First-principles data

At the GGA-PBEsol level, MnRuCoSi (space group F-43m) shows a density of electronic states g(E) within roughly 0.4 eV on either side of the Fermi level of 0.568 states/eV per atom, a degree of spin polarisation around E_F of 87.74 % and a maximum spin magnetic moment on a single atom of 2.887 Bohr magnetons.